crystal, space group, functional, formation energy [eV/atom]
AuSc4Zr, "P4/mmm, no. 123", r2SCAN+SOC, -0.3